First-principles data

LAK on r²SCAN geometries predicts that a Ga atom (bonded to 4 O and 1 H; to 4 O without the defect; 1.79 Å from the defect) at interstitial H (charge -1; as H on metal; nearest metals Ga at 1.6 Å, Ga at 1.8 Å, Ga at 2.6 Å, Zn at 2.7 Å and Zn at 3.4 Å) in amorphous InGaZnO4 of low density (5.24 g/cm³) (remark: such values missed their lab check; a learned potential made the glass; usually not the lowest form at this charge) has a C_Q(⁷¹Ga) of 11.6 MHz.